Computed values

With LDA, we obtain for As<sub>2</sub>SO<sub>2</sub> (C2) (remark: doubtful: it includes the strain energy of another functional's geometry) a mixing enthalpy with respect to C2 As<sub>2</sub>O<sub>3</sub> and C2 As<sub>2</sub>S<sub>3</sub> of 59.47 meV per atom.